DFT results

Task: estimate the DFT (r2SCAN) result for Li8Sn11RuBr32(10-1) in P1, triclinic.
Answer: surface energy 0.08 J/m^2

Q: What does r²SCAN+rVV10 give for Ra5Sb4Te3 in R-3m, rhombohedral?
A: The cell volume per atom is 42.6 A^3/atom.